| crystal | symmetry | theory | result |
|---|---|---|---|
| CaB3C | P4/mbm | DFT-r2SCAN | volumetric mass density 2.97 g/cm3; energy above the convex hull of competing phases 65 meV/atom; atomisation energy per atom 6.04 eV/atom; DOS at EF 0.11 per eV per atom |
| Lu2TaC2 | P-3m1 | r2SCAN+rVV10 | volumetric mass density 11.84 g/cm3; atomisation energy per atom 7.27 eV/atom; DOS at EF 0.299 per eV per atom |
| K2NiBr6 | P21/c | r2SCAN+rVV10 | volumetric mass density 3.78 g/cm3; energy above the convex hull of competing phases 54 meV/atom; atomisation energy per atom 2.82 eV/atom |
| tetragonal As1 Cs1 Sr1 | P4/nmm, no. 129 | DFT-r2SCAN | volumetric mass density 3.94 g/cm3; energy above the convex hull of competing phases -73 meV/atom; atomisation energy per atom 2.79 eV/atom |